crystal; system; theory; remark; (+1/0) charge transition level above the VBM of amorphous InGaZnO4 [eV]
an O vacancy with added S near the interface of amorphous SiO2 on amorphous InGaZnO4 (model 2); 2.3 Å into the amorphous InGaZnO4 from interface 1; DFT-HSE06; "one site in one model; a metastable level; the glass itself may hold the carrier; this method missed its lab check"; 0.35